Computed values

amorphous InGaZnO4 of low density (5.53 g/cm³), Zn atom (bonded to 3 O; to 4 O without the defect; 2.45 Å from the defect) at an O vacancy (charge 0; the missing O was bonded to 2 Ga and 3 Zn; nearest metals Zn at 1.7 Å, Ga at 1.7 Å, Ga at 2.3 Å, Zn at 2.4 Å and Zn at 2.5 Å) / r2SCAN meta-GGA (remark: such values missed their lab check; a learned potential made the glass) / C_Q (e²qQ/h) of ⁶⁷Zn -48.9 MHz / electric field gradient asymmetry parameter 0.82